Simulation summary

## Fr2KYBr6 [Fm-3m], (110) surface, 8.2 Å film
HSE06 results
E_vac − E_CBM: 1.90 eV

## Ba2NiN2 [I4/mmm], (001) surface, 18.9 Å film
HSE06 results
E_vac − E_CBM: 0.90 eV

## Ga2SnI6 [R3], sheet, 4 layers
r2SCAN+D3(BJ) results
E_vac − E_CBM: 3.57 eV

## monoclinic Ba3In2Bi4 (010) [C2/m], 4.9 Å slab
r2SCAN results
E_vac − E_CBM: 2.90 eV

## delafossite SmCuO2 (11-20), 3.6 Å slab
r2SCAN results
E_vac − E_CBM: 3.79 eV

## Sn3GeS4Se4, 2D slab
SCAN+rVV10 results
E_vac − E_CBM: 5.46 eV

## orthorhombic BaNiGe (010) [Pnma], 4.2 Å slab
LDA results
E_vac − E_CBM: 2.66 eV

## monoclinic Ba2CaAg2S4 (010) [C2/m], 8.1 Å slab
vdW-DF-C09 results
E_vac − E_CBM: 2.38 eV

## rhombohedral SbInSeTe2 [R3m], 2D slab, layer number N = 1
rev-vdW-DF2 results
remark: doubtful
E_vac − E_CBM: 4.54 eV

## trigonal SrAl2Ge2O8 (10-11) [P-3], 11.9 Å slab
PBEsol results
E_vac − E_CBM: 4.04 eV

## tetragonal Cs2AuMnBr6 (100) [I4/mmm], 11.6 Å slab
r2SCAN results
E_vac − E_CBM: 5.55 eV

## tetragonal AgCuIn2Se4 (100) [I-42m], 11.8 Å slab
HSE06 results
E_vac − E_CBM: 5.22 eV